First-principles data

| Crystal | Space group | Method | Calculated Eg [eV] |
|---|---|---|---|
| Cr₂N₅TiW₂ | P3m1, trigonal | HSE06 | 0.00 |